* Cr3SiN (space group Cmcm): r2SCAN net magnetization 0.00 Bohr magnetons per atom
* Yb2AsI (space group P63/mmc): r2SCAN net magnetization 0.00 Bohr magnetons per atom
* LiTi2Pd (space group Fm-3m): PBE net magnetization 0.43 Bohr magnetons per atom
* GdBiSe3 (space group Pnma): r2SCAN+rVV10 net magnetization 0.00 Bohr magnetons per atom
* Rh3Be4 (space group C2/m): r2SCAN net magnetization 0.00 Bohr magnetons per atom
* TlHgInTe4 (space group I-4): r2SCAN+rVV10 net magnetization 0.00 Bohr magnetons per atom
* LiTlTeCl6 (space group P312): r2SCAN+rVV10 net magnetization 0.00 Bohr magnetons per atom
* chalcopyrite MgSiN2: PBE net magnetization 0.00 Bohr magnetons per atom
* AgInTe (space group P4/nmm): r2SCAN net magnetization 0.00 Bohr magnetons per atom
* PbHgF4 (space group P2_1/m): LDA net magnetization 0.00 Bohr magnetons per atom
* Ca2Sb (space group I4/mmm): r2SCAN+rVV10 net magnetization 0.00 Bohr magnetons per atom
* CaBeF4 (space group P6_422): PBE net magnetization 0.00 Bohr magnetons per atom
* FeV2Se4 (space group I-4m2): r2SCAN+rVV10 net magnetization 0.00 Bohr magnetons per atom
* UCuSn (space group P63/mmc): r2SCAN net magnetization 0.00 Bohr magnetons per atom
* MgIrGe (space group P4/nmm): r2SCAN net magnetization 0.00 Bohr magnetons per atom
* BaZnO2 (space group I-42d): r2SCAN net magnetization 0.00 Bohr magnetons per atom
* RbPO3 (space group Cmc2_1): PBE net magnetization 0.00 Bohr magnetons per atom
* InSBr (space group P2_1/m): r2SCAN net magnetization 0.00 Bohr magnetons per atom
* ThSbO (space group C2/m): r2SCAN net magnetization 0.00 Bohr magnetons per atom
* Ba2FeWO6 (space group P-6m2): r2SCAN+U net magnetization 0.00 Bohr magnetons per atom
* TcSi2 (space group Fm-3m): r2SCAN net magnetization 0.00 Bohr magnetons per atom
* Na3Mn4Te6 (space group C2/m): r2SCAN net magnetization 0.00 Bohr magnetons per atom
* Mn3Rh3GaSi2 (space group P-62m): PBE net magnetization 1.25 Bohr magnetons per atom
* NiIn2S4 (space group Imma): r2SCAN+rVV10 net magnetization 0.00 Bohr magnetons per atom
* CeIrPtB2 (space group Fdd2): PBE net magnetization 0.15 Bohr magnetons per atom
* In2ZrF6 (space group I4_1): PBE net magnetization 0.00 Bohr magnetons per atom
* cubic perovskite CsCaCl3 (space group Pm-3m): r2SCAN net magnetization 0.00 Bohr magnetons per atom
* Fe6Ga3As (space group P-6m2): r2SCAN (remark: the magnetic order is undecided) net magnetization 0.00 Bohr magnetons per atom
* Ca2VO4 (space group Cmce): r2SCAN+U+rVV10 net magnetization 0.00 Bohr magnetons per atom
* KEu2Ta3O10 (space group P4/mmm): r2SCAN (remark: the magnetic order is undecided) net magnetization 0.86 Bohr magnetons per atom
* Ba5I8Cl2 (space group C2/m): PBE net magnetization 0.00 Bohr magnetons per atom
* Cr2VWO8 (space group C2/m): r2SCAN+U net magnetization 0.58 Bohr magnetons per atom